First-principles data

GGA-PBE run on VTaC2 (space group P4/mmm, No. 123), neutral vacant C site (Va_C) (next to 4 Ta and 2 V), 32-atom supercell, elemental reference states (remark: doubtful: it includes the strain energy of another functional's geometry) finished: formation energy = 0.52 eV
GGA-PBEsol run on RbTlTe(010) surface (space group Pnma, No. 62), 10.2 Å thick finished: surface formation energy = 0.21 J m-2